formula	symmetry	method	remark	E_form [eV/atom]
MgAg2GeSe4	I-4, No. 82	vdW-DF3-opt1	-	-0.4
RhPSe	P2_13, No. 198	PET-OMAD-S (machine-learned potential)	-	-0.7
KGaH2	Cmcm	rSCAN	-	-0.3
TiW2RuN2	Imm2, No. 44	DFT-PBEsol	-	-0.5
Mg6SnPbNF	F-43m, No. 216	DFT-r2SCAN	-	-0.8
MgZn2CdTe2Se2	Pm	MS2	doubtful: it includes the strain energy of another functional's geometry	-0.6
In4AlP4Sb	R3m, No. 160	PET-OMat-S (machine-learned potential)	-	-0.2
Ta2ZrSi6	C222, No. 21	TPSS	-	-0.6